When CuPt-ordered InGaAs₂ (No. 160) is calculated with PBEsol, the mean atomic volume is 25.5 Å³ per atom.
When In₃Ga₄P₇ (No. 160) is calculated with PBE, the hole conductivity effective mass (directional harmonic mean) is 0.213 m_0.
We ran SevenNet-l3i5 (machine-learned potential) on Pb₂ZrSnO₆ (No. 99) and found that its mean atomic volume is 14.7 Å³ per atom.
We ran PBEsol on InGa₅Al₂P₈ (No. 8) and found that its hole conductivity effective mass (directional harmonic mean) is 0.301 m_0.
We ran PBE on AgZn (No. 221) (with the lattice vectors of MnZn) and found that its electronic density of states near the Fermi level (within about 0.2 eV) is 0.227 states/eV per atom, its mean Fermi velocity ⟨v_F⟩ is 14.60 10⁵ m/s, its G_H is 41.50 GPa, its isotropic Young's modulus in the Voigt–Reuss–Hill (VRH) scheme is 115.9 GPa, its second-order elastic constant C11 is 199.5 GPa and its second-order elastic constant C12 is 180.4 GPa.
When CdZnS₂ (No. 156) (-1.2% (0001) biaxial strain) is calculated with mBJ, the calculated smallest direct gap is 2.860 eV.
When AlInGa₂Sb₄ (No. 6) (biaxially strained by +1.6% in the (001) plane, cell otherwise fixed) is calculated with PBE (remark: doubtful: the k-mesh, or the interpolation on it, may be too coarse), the average distance from each atom to its closest neighbor is 2.740 Å, the min. In–1NN distance is 2.861 Å and the largest In–ligand distance in the first coordination shell is 2.880 Å.
When AgCuCoSn (F-43m) (at 10 GPa) is calculated with SevenNet-0 (machine-learned potential), the mean atomic volume is 14.4 Å³ per atom.